Calculated properties

Q: What does PET-OMAD-S (machine-learned potential) give for the (11-20) facet of In2 P1 Sb1 in P3m1 (film thickness 6.6 Å)?
A: The γ_surf is 0.4 J/m².

Q: What does HSE06 give for K1 O4 Sr1 V1 in Pnma?
A: The calculated maximum bandgap in the neighbourhood of the Fermi energy is 5.320 eV and the calculated E_LUMO − E_HOMO is 5.320 eV.